Calculated properties

Crystal & Symmetry & Functional & Remark & E$_{form}$ [eV atom⁻¹] \\
\hline
CrCd$_3$ & Pm$\bar{3}$m, cubic & MS0 & not the ground state & 0.2 \\
TaMoCo$_3$Al$_3$ & Pmm2, orthorhombic & AM05 & doubtful: it includes the strain energy of another functional's geometry & -0.2 \\
ordered AgIn$_{0.5}$Ga$_{0.5}$S$_2$ & I$\bar{4}$2m, tetragonal & r2SCAN & - & -0.6 \\
ordered Lu$_2$In$_{0.5}$Ga$_{0.5}$N & P$\bar{6}$m2, hexagonal & MS0 & - & -1.1 \\
Ba$_2$GeSe$_4$ & P2$_1$/m, monoclinic & MS1 & doubtful: it includes the strain energy of another functional's geometry & -1.5 \\
Ir$_3$Rh$_3$Pt$_2$Al$_8$ & C2/m, monoclinic & rev-vdW-DF2 & doubtful: it includes the strain energy of another functional's geometry & -0.9 \\
IrRu6 & R-3m & r2SCAN & - & 0.1 \\
LuCu6Se8 & Fm-3m & HSE06 & - & -0.3 \\
Ir$_2$PtNi & Cmcm, orthorhombic & HSE06 & doubtful: it includes the strain energy of another functional's geometry & 0.2 \\
ScAl$_3$S$_4$F$_4$ & P3m1, trigonal & rVV10 & - & -2.3 \\
ordered Al$_{0.6}$In$_{0.4}$N & Immm, orthorhombic & PBEsol & - & -0.5 \\
Cs$_3$K$_2$AuAs$_2$ & R$\bar{3}$m, rhombohedral & PBEsol & - & -0.4 \\
SrBiCuS$_2$Se & Cmcm, orthorhombic & PET-OMat-S (machine-learned potential) & - & -0.9 \\
SrMgO$_4$ & C2, monoclinic & HSE06 & - & -1.7 \\
HfNbTe$_4$ & P$\bar{3}$m1, trigonal & rVV10 & - & -0.5 \\
SiSb$_3$ & R$\bar{3}$m, rhombohedral & PBEsol & - & 0.2 \\
AuCu$_2$Li & I$\bar{4}$m2, tetragonal & r2SCAN+SOC & - & -0.2 \\
SrSnS$_2$ & Amm2, orthorhombic & rVV10 & - & -1.5 \\
Ga2S2Se & R-3m & LDA & - & -0.6 \\
CuAlS$_2$ & P4$_2$/m, tetragonal & PET-MAD-S 1.6 (machine-learned potential) & - & -0.8 \\
Ca2ScVO6 & P4/mmm & PBEsol & - & -2.9 \\
HfZrS3Te & P3m1 & rev-vdW-DF2 & - & -1.5 \\
ordered In$_{0.6}$Ga$_{0.4}$As$_{0.2}$Sb$_{0.8}$ & Imm2, orthorhombic & LDA & doubtful: it includes the strain energy of another functional's geometry & -0.1 \\
Cr3Si-type Nb$_3$Pt & - & HSE06 & - & -0.5 \\